Within DFT (PBEsol), PdMnP (space group P-62m) (remark: not the ground state) is found to have an isotropic aggregate VS of 2.228 km s⁻¹ and a Debye temperature (elastic) of 315.4 K.

Ga2HgTe2Se2 (space group P1) was studied in r2SCAN meta-GGA, where its isotropic aggregate VS equals 1.756 km s⁻¹ and its Debye temperature (elastic) equals 188.1 K.